First-principles data

Calculations on a neutral Se vacancy (site 3 of 8) in In6SSe8 [Cm] (45-atom cell, from the pure elements) with SevenNet-0+D3(BJ) (machine-learned potential) (remark: doubtful: the cells may differ in a second way, such as a distortion that only some of them made, so their differences needn't come from the stated change) yield a defect formation enthalpy ΔH<sub>f</sub> of 1.6 eV.
Calculations on a neutral selenium-on-tungsten antisite defect (next to 2 S and 4 Se) in monoclinic Mo<sub>3</sub>W<sub>2</sub>S<sub>4</sub>Se<sub>6</sub> [#8] (30-atom cell, from the pure elements) with r2SCAN+rVV10 (remark: doubtful: it includes the strain energy of another functional's geometry) yield a defect formation enthalpy ΔH<sub>f</sub> of 5.3 eV.
Calculations on a neutral lanthanum-on-gallium antisite defect (site 2 of 3) in tetragonal Ga<sub>4</sub>AgIr<sub>3</sub>La<sub>2</sub> [#115] (30-atom cell, from the pure elements) with optB88-vdW (remark: doubtful: it includes the strain energy of another functional's geometry) yield a defect formation enthalpy ΔH<sub>f</sub> of 0.9 eV.
With r2SCAN meta-GGA, we obtain for neutral interstitial cesium in tetragonal Cs<sub>2</sub>Cd<sub>2</sub>AsBi [#99] (24-atom cell, from the pure elements) a defect formation enthalpy ΔH<sub>f</sub> of 1.9 eV.
Calculations on a neutral Sc-on-Pd antisite in Sc4Pd2AgGa [R-3m] (32-atom cell, from the pure elements) with MACE-MPA-0 (machine-learned potential) yield a defect formation enthalpy ΔH<sub>f</sub> of 2.0 eV.
Calculations on a neutral Hf vacancy (10-fold site) in Hf2FeSi2 [C2/m] (30-atom cell, from the pure elements) with vdW-DF-cx (remark: doubtful: it includes the strain energy of another functional's geometry) yield a defect formation enthalpy ΔH<sub>f</sub> of 4.2 eV.
With r2SCAN+rVV10, we obtain for a neutral antimony-on-germanium antisite defect in orthorhombic GST-124 [#55] (28-atom cell, from the pure elements) a defect formation enthalpy ΔH<sub>f</sub> of 0.2 eV.
Calculations on a neutral Br monovacancy (3-fold site) in Zn₃AsBr₂I [Pm] (28-atom cell, from the pure elements) with WC (remark: doubtful: it includes the strain energy of another functional's geometry) yield a defect formation enthalpy ΔH<sub>f</sub> of 3.7 eV.
Calculations on a neutral tellurium-on-bismuth antisite defect in trigonal LiGeBiTe<sub>3</sub> [#156] (24-atom cell, from the pure elements) with AM05 (remark: doubtful: it includes the strain energy of another functional's geometry) yield a defect formation enthalpy ΔH<sub>f</sub> of 1.3 eV.
With DFT (PBEsol), we obtain for a neutral cobalt monovacancy (site 4 of 4) in tetragonal NiCo<sub>7</sub>Fe<sub>8</sub> [#139] (32-atom cell, from the pure elements) a defect formation enthalpy ΔH<sub>f</sub> of 1.6 eV.
Calculations on a neutral nitrogen monovacancy (next to 3 Ca and 3 Ta) in monoclinic TaMgCaN<sub>3</sub> [#11] (24-atom cell, from the pure elements) with r2SCAN meta-GGA yield a defect formation enthalpy ΔH<sub>f</sub> of 4.0 eV.
Calculations on a neutral gold monovacancy (site 1 of 2) in triclinic AuAsS<sub>4</sub> [#2] (36-atom cell, from the pure elements) with rVV10 yield a defect formation enthalpy ΔH<sub>f</sub> of 0.8 eV.
With r2SCAN+D4, we obtain for a neutral copper monovacancy (4-fold site) in tetragonal cesium tribromocuprate(II) [#139] (30-atom cell, from the pure elements) (remark: doubtful: it includes the strain energy of another functional's geometry) a defect formation enthalpy ΔH<sub>f</sub> of 1.7 eV.
Calculations on a neutral Hf vacancy in ScHfPt6 [P4/mmm] (32-atom cell, from the pure elements) with PET-OMat-S (machine-learned potential) yield a defect formation enthalpy ΔH<sub>f</sub> of 5.1 eV.
With DFT (PBEsol), we obtain for a neutral potassium monovacancy in orthorhombic AgKCsSb [#40] (32-atom cell, from the pure elements) a defect formation enthalpy ΔH<sub>f</sub> of 1.4 eV.
Calculations on a neutral hafnium monovacancy (next to 4 C and 2 N) in orthorhombic Ta<sub>2</sub>Hf<sub>2</sub>C<sub>3</sub>N [#47] (32-atom cell, from the pure elements) with r2SCAN+SOC (remark: doubtful: it includes the strain energy of another functional's geometry) yield a defect formation enthalpy ΔH<sub>f</sub> of 5.5 eV.